Simulation summary

When V₂CdTe₄ [C2/m] is calculated with r²SCAN, the mean distance between the cadmium site and the 6 closest atoms is 3.013 Å. We ran HSE06 on BiCdMgK₃O₆ [C2] and found that its mean distance between the cadmium site and the 6 closest atoms is 2.342 Å.